DFT results

Within PET-OMat-S (machine-learned potential), a neutral As-on-P antisite (next to 4 In) in In5GaP2As4 [P3m1] (36-atom cell, from the pure elements) is found to have a formation energy of 0.0 eV. Within DFT (r2SCAN), a neutral tantalum vacancy (site 1 of 2) in HfTa<sub>4</sub>VC<sub>4</sub> [P2/m] (30-atom host supercell, chemical potentials taken from the elemental phases) is found to have a formation energy of 5.6 eV. A neutral Pt interstitial in Sn2Pt3S3Se7 [P3m1] (45-atom cell, from the pure elements) was studied in DFT (LDA) (remark: doubtful: it includes the strain energy of another functional's geometry), where its formation energy equals 0.6 eV. Within DFT (PBEsol), a neutral Ni vacancy (site 2 of 3) in IrPd3Ni4Si8 [Cm] (32-atom cell, from the pure elements) is found to have a formation energy of 2.1 eV. Within DFT (PBEsol), a neutral vanadium vacancy in VPd<sub>5</sub>Au<sub>2</sub> [I4/mmm] (32-atom host supercell, chemical potentials taken from the elemental phases) (remark: doubtful: it relaxed to a cell whose proportions differ from the given one's by over 8%) is found to have a formation energy of 2.3 eV. A neutral hafnium-on-scandium antisite defect in ScHf<sub>2</sub>Pt<sub>2</sub> [P4/mbm] (30-atom host supercell, chemical potentials taken from the elemental phases) was studied in DFT (LDA) (remark: doubtful: it includes the strain energy of another functional's geometry), where its formation energy equals 0.3 eV. A neutral gallium vacancy (9-fold site) in SrPtGa<sub>6</sub> [P4/mmm] (32-atom host supercell, chemical potentials taken from the elemental phases) was studied in DFT (r2SCAN), where its formation energy equals 1.3 eV. A neutral tantalum self-interstitial in TaW<sub>3</sub>S<sub>4</sub>Se<sub>4</sub> [Imm2] (24-atom host supercell, chemical potentials taken from the elemental phases) was studied in HSE06+D3(BJ) (remark: doubtful: it includes the strain energy of another functional's geometry), where its formation energy equals 0.6 eV. A neutral selenium self-interstitial in Rb<sub>2</sub>PdSe<sub>2</sub> [Immm] (35-atom host supercell, chemical potentials taken from the elemental phases) was studied in SevenNet-l3i5+D3(BJ) (machine-learned potential), where its formation energy equals 0.5 eV. Within hybrid DFT (HSE06), a neutral copper-on-scandium antisite defect in YSc<sub>2</sub>Cu [Cmcm] (32-atom host supercell, chemical potentials taken from the elemental phases) (remark: doubtful: it includes the strain energy of another functional's geometry) is found to have a formation energy of 0.7 eV. Within PET-OMAD-S (machine-learned potential), a neutral Au vacancy (site 1 of 3) in Ba2Au4ZnGe3 [P-4m2] (30-atom cell, from the pure elements) is found to have a formation energy of 0.9 eV. Within PET-OMAD-S (machine-learned potential), a neutral tin self-interstitial in SnZnO<sub>2</sub> [P-1] (32-atom host supercell, chemical potentials taken from the elemental phases) is found to have a formation energy of 2.1 eV. Within r2SCAN-L, a neutral germanium vacancy in La<sub>2</sub>GeS<sub>5</sub> [Pbam] (32-atom host supercell, chemical potentials taken from the elemental phases) (remark: doubtful: it includes the strain energy of another functional's geometry) is found to have a formation energy of 2.5 eV. A neutral nitrogen self-interstitial in TaWN [P3m1] (27-atom host supercell, chemical potentials taken from the elemental phases) was studied in DFT (r2SCAN) (remark: doubtful), where its formation energy equals -0.6 eV. A neutral titanium-on-hafnium antisite defect in ordered Hf<sub>0.5</sub>Ti<sub>0.5</sub>Se<sub>2</sub> [Imma] (24-atom host supercell, chemical potentials taken from the elemental phases) was studied in hybrid DFT (HSE06) (remark: doubtful: it includes the strain energy of another functional's geometry), where its formation energy equals 0.9 eV. Within SevenNet-l3i5 (machine-learned potential), a neutral silver vacancy in Y<sub>3</sub>Pd<sub>3</sub>Ag<sub>2</sub> [P6<sub>3</sub>/mcm] (32-atom host supercell, chemical potentials taken from the elemental phases) is found to have a formation energy of 1.0 eV. A neutral lanthanum vacancy in La<sub>2</sub>Co<sub>2</sub>Si [R-3m] (35-atom host supercell, chemical potentials taken from the elemental phases) was studied in DFT (LDA) (remark: doubtful: it includes the strain energy of another functional's geometry), where its formation energy equals 2.5 eV. Within DFT (PBEsol), a neutral cobalt vacancy (site 4 of 7) in Ir<sub>5</sub>Co<sub>7</sub> [Pmm2] (48-site supercell, μ_Ir at the Ir-rich limit) is found to have a formation energy of 2.1 eV. Within optPBE-vdW, neutral boron at an interstitial site in Fe<sub>2</sub>Pt<sub>3</sub>Ni<sub>3</sub> [Pmmm] (32-atom host supercell, chemical potentials taken from the elemental phases) (remark: doubtful: it includes the strain energy of another functional's geometry) is found to have a formation energy of 0.8 eV. Within N12, a neutral germanium vacancy (site 4 of 4) in Ge<sub>2</sub>Si [C2] (24-site supercell, μ_Si at the Si-rich limit) (remark: doubtful: it includes the strain energy of another functional's geometry) is found to have a formation energy of 2.7 eV. A neutral Si interstitial in ZrNi5Si [P4/mmm] (28-atom cell, from the pure elements) was studied in WC (remark: doubtful: it includes the strain energy of another functional's geometry), where its formation energy equals -1.0 eV. Within DFT (r2SCAN), a neutral Bi interstitial in BaPtBiO6 [P312] (27-atom cell, from the pure elements) is found to have a formation energy of -3.2 eV. A neutral cobalt vacancy in SrRhCoSi<sub>2</sub> [I-4m2] (25-atom host supercell, chemical potentials taken from the elemental phases) was studied in DFT (LDA) (remark: doubtful: it includes the strain energy of another functional's geometry), where its formation energy equals 1.9 eV. Within DFT (r2SCAN), a neutral Pd vacancy in PdCu [R-3m] (32-atom cell, Pd-rich) is found to have a formation energy of 1.6 eV. Within DFT (r2SCAN), a neutral O vacancy (3-fold site) in Sr2FeAs2O6 [C2/m] (33-atom cell, from the pure elements) is found to have a formation energy of 3.7 eV. A neutral bromine-on-chlorine antisite defect in Tl<sub>2</sub>SeCl<sub>2</sub>Br<sub>4</sub> [I4/m] (36-atom host supercell, chemical potentials taken from the elemental phases) was studied in WC, where its formation energy equals 0.2 eV. Within DFT (PBEsol), a neutral scandium self-interstitial in MgSc<sub>14</sub>Hf [P4/mmm] (32-atom host supercell, chemical potentials taken from the elemental phases) is found to have a formation energy of 2.1 eV. Within hybrid DFT (HSE06), a neutral tungsten vacancy (site 1 of 2) in N4 Nb1 Ti1 W2 [Amm2, #38] (pure-element reservoirs, 24-atom supercell) (remark: doubtful: it includes the strain energy of another functional's geometry) is found to have a formation energy of 1.7 eV. Within r2SCAN+SOC, neutral hydrogen at an interstitial site in Ba<sub>2</sub>Pd<sub>6</sub>BAs [C2/m] (30-atom host supercell, chemical potentials taken from the elemental phases) (remark: doubtful: it includes the strain energy of another functional's geometry) is found to have a formation energy of 0.0 eV. A neutral nickel vacancy (next to 3 Ga, 4 Ni, 3 Sc and 1 Ti) in ScTiNi<sub>4</sub>Ga<sub>2</sub> [P-6m2] (32-atom host supercell, chemical potentials taken from the elemental phases) was studied in SCAN+rVV10 (remark: doubtful: it includes the strain energy of another functional's geometry), where its formation energy equals 1.4 eV. Within r2SCAN+rVV10, a neutral sulfur-on-molybdenum antisite defect (next to 5 S and 1 Se) in ordered MoS<sub>1.2</sub>Se<sub>0.8</sub> [Cm] (30-atom host supercell, chemical potentials taken from the elemental phases) is found to have a formation energy of 6.1 eV. Within optPBE-vdW, a neutral barium vacancy (site 2 of 2) in Ba<sub>3</sub>HfFe<sub>2</sub>O<sub>9</sub> [P-3m1] (30-atom host supercell, chemical potentials taken from the elemental phases) (remark: doubtful: it includes the strain energy of another functional's geometry) is found to have a formation energy of 7.7 eV.